First-principles data

* α-cristobalite SiO2(101) with 4.9 single silanols per nm², band of the bend of OH bonded to Zn (one mode per cell) at the reacting site before the step Zn-O-H* + HfCl4 → Zn-O-HfCl3* + HCl (earlier: ZnMe2 binds at O-H and loses Me as CH4, then H2O replaces the grafted group's Me with OH, releasing CH4), 1.6 nm² cell: DFT (PBEsol) (remark: not checked against measurements) integrated IR absorption intensity per cell, polarised along the surface normal 14 km/mol